Simulation summary

| compound | space group | system | functional | remark | result |
|---|---|---|---|---|---|
| ordered CuAlTe$_{0.5}$Se$_{1.5}$ | #5 | (0 0 1) facet | band alignment (HSE06, as a correction to r2SCAN+rVV10) | - | HSE06 driving force for photocatalytic H₂ evolution at pH 7 0.34 eV; HSE06 driving force for water oxidation at pH 7 0.55 eV; minimum HSE06 band-edge margin of the lowest-energy surface for straddling the water redox potentials at neutral pH 0.34 eV |
| RuBe$_3$ | #139 | (1 1 0) facet | r2SCAN meta-GGA | - | specific surface energy 2.51 J/m² |
| Sc$_3$Te | #63 | (1 1 2) facet | r2SCAN meta-GGA | - | work function 3.30 eV |
| MoCr$_{11}$Si$_{24}$ | #22 | - | r2SCANh | - | calculated energy band gap 1.13 eV |
| LiCa$_2$Si$_3$ | #58 | - | r2SCAN meta-GGA | - | heat of formation -0.52 eV per atom |
| Th2Zn17-type Sm$_2$Fe$_{15}$Al$_2$ | - | - | r2SCAN meta-GGA | 4f levels left out | calculated energy band gap 0.00 eV |
| AlTaN2 | P63/mmc | - | HSE06 hybrid DFT | - | calculated energy band gap 1.63 eV |
| W$_2$NCl$_9$ | #14 | $\mathrm{H_{i}}$ | the study of a defect (r2SCAN+rVV10, against HSE06's band edges, with one trapped carrier's self-interaction removed) | - | ΔE$_f$ of the defect at midgap under optimal growth conditions for its formation 0.09 eV |
| C$_6$H$_{18}$B$_{10}$O$_2$ | #2 | (0 0 1) facet | r2SCAN+rVV10 | - | ionisation energy 6.96 eV |
| DyRhSi | #62 | - | r2SCAN meta-GGA | - | heat of formation -1.13 eV per atom |
| Cu$_3$TaSe$_2$S$_2$ | #35 | - | r2SCAN meta-GGA | - | net spin moment 0.00 μ_B/atom |
| cobalt dititanate | #63 | - | r2SCAN+rVV10 | - | site magnetic moment (max.) 2.47 μB; saturation magnetization 0.00 T; energy by which FM order is favored over the best competing order -24 meV per magnetic atom |